Computed values

A Fe substitutional on Si in sinoite (Si2N2O) (charge +1, spin 3/2, about C1 symmetry, nucleus: Fe with 1 O at 1.74 Å and 3 N at 1.79 to 1.80 Å, part of the defect and with the most spin) was studied in HSE06 (remark: transition-metal guests' couplings missed their lab check; the ground state is unsure; the orbital term is left out, and may be large), where its ⁵⁷Fe Fermi contact coupling equals -13.6 MHz and its anisotropic ⁵⁷Fe hyperfine coupling constant b (A∥ = a + 2b) equals -1.86 MHz.

A pair made of Ge on a lattice site and Fe at an interstitial site in diamond cubic Si (Fd-3m, #227) (charge +1, spin 3/2, about Cs symmetry, nucleus: Fe with 9 Si at 2.41 to 2.79 Å and 1 Ge at 2.83 Å, part of the defect and with the most spin) was studied in HSE06 (remark: transition-metal guests' couplings missed their lab check; the orbital term is left out, and may be large), where its ⁵⁷Fe Fermi contact coupling equals -14.5 MHz and its anisotropic ⁵⁷Fe hyperfine coupling constant b (A∥ = a + 2b) equals 2.25 MHz.

Fe on Si's site in alpha-quartz SiO2 (P3221) (charge -2, spin 2, about C2 symmetry, nucleus: Fe with 4 O at 1.95 Å, part of the defect and with the most spin) was studied in r2SCAN on HSE06 geometries (remark: transition-metal guests' couplings missed their lab check; the orbital term is left out, and may be large), where its ⁵⁷Fe Fermi contact coupling equals -16.6 MHz and its anisotropic ⁵⁷Fe hyperfine coupling constant b (A∥ = a + 2b) equals 5.60 MHz.

A Fe substitutional on Ti in anatase TiO2 (I41/amd, #141) (charge -1, spin 5/2, about D2d symmetry, nucleus: Fe with 6 O at 1.98 to 2.04 Å, part of the defect and with the most spin) was studied in HSE06 (remark: transition-metal guests' couplings missed their lab check; the orbital term is left out, and may be large), where its ⁵⁷Fe Fermi contact coupling equals -20.9 MHz and its anisotropic ⁵⁷Fe hyperfine coupling constant b (A∥ = a + 2b) equals -0.03 MHz.

Fe at an interstitial site in beta-Si3N4 (P63/m, #176) (charge 0, spin 1, about S6 symmetry, nucleus: Fe with 6 N at 2.47 to 2.48 Å and 6 Si at 2.77 Å, part of the defect and with the most spin) was studied in PBEsol on HSE06 geometries (remark: transition-metal guests' couplings missed their lab check; the orbital term is left out, and may be large), where its ⁵⁷Fe Fermi contact coupling equals -49.2 MHz and its anisotropic ⁵⁷Fe hyperfine coupling constant b (A∥ = a + 2b) equals -3.13 MHz.

Within PBEsol on HSE06 geometries, a pair made of a Fe substitutional on Ga and a vacancy on the N sublattice in wurtzite GaN (charge +1, spin 5/2, about Cs symmetry, nucleus: Fe with 3 N at 1.93 to 1.94 Å, part of the defect and with the most spin) (remark: transition-metal guests' couplings missed their lab check; the orbital term is left out, and may be large) is found to have a ⁵⁷Fe Fermi contact coupling of -6.76 MHz and an anisotropic ⁵⁷Fe hyperfine coupling constant b (A∥ = a + 2b) of -0.96 MHz.

Within DD-PBE0 on HSE06 geometries, a Fe substitutional on In in bixbyite In2O3 (charge 0, spin 5/2, on the In site with 6 O at a mean 2.19 Å, about C2 symmetry, nucleus: Fe with 6 O at 2.02 to 2.16 Å, part of the defect and with the most spin) (remark: transition-metal guests' couplings missed their lab check; the orbital term is left out, and may be large) is found to have a ⁵⁷Fe Fermi contact coupling of -20.7 MHz and an anisotropic ⁵⁷Fe hyperfine coupling constant b (A∥ = a + 2b) of -0.05 MHz.

Within PBEsol on HSE06 geometries, Fe at an interstitial site in alpha-Al2O3 (charge -1, spin 1/2, about C1 symmetry, nucleus: Fe with 3 O at 1.86 to 2.08 Å and 3 Al at 2.14 to 2.26 Å, part of the defect and with the most spin) (remark: transition-metal guests' couplings missed their lab check; this charge is never the stable one; the orbital term is left out, and may be large) is found to have a ⁵⁷Fe Fermi contact coupling of -22.8 MHz and an anisotropic ⁵⁷Fe hyperfine coupling constant b (A∥ = a + 2b) of -17.8 MHz.